Calculations on hexagonal Ti2BiO6 (P-62m) with r²SCAN+rVV10 yield a density of 6.01 g/cm³, an energy above competing phases of 277 meV/atom, a cohesive energy of 5.66 eV/atom and a states at Fermi level of 0.32 per eV per atom. Calculations on rhombohedral Ti12Zr6O (R-3m) with r²SCAN+DMFT at 600 K with a fixed double counting, paramagnetic yield a paramagnet's gap by DMFT of 0.0 eV, a mass enhancement by DMFT of 1.13, an electronic heat capacity coefficient γ by DMFT, per formula unit of 42.2 mJ/(mol K²), an instantaneous local moment by DMFT of 1.63 μB and a lasting local moment by DMFT of 0.14 μB.